Q: What does r²SCAN+rVV10 with spin–orbit coupling give for a single Ni atom adsorbed on a suspended 2H-MoS<sub>2</sub> monolayer (remark: such values missed their lab check)?
A: The (+/0) defect level above the top of the valence band is -0.01 eV, the (+/0) defect level below the bottom of the conduction band is 1.74 eV and the CTL (+1/0) w.r.t. vacuum is -6.13 eV.

Task: estimate the DFT-HSE06 result for C on O's site in monoclinic HfO2 (P21/c) (on the O site with 3 Hf neighbours at a mean 2.08 Å, net spin 0 μB at charge +4 and 1 μB at charge +3, in a metastable form at charge +3) (remark: it has rearranged away from the named sites).
Answer: (4+/3+) defect level above the top of the valence band 2.94 eV and (4+/3+) defect level below the bottom of the conduction band 2.78 eV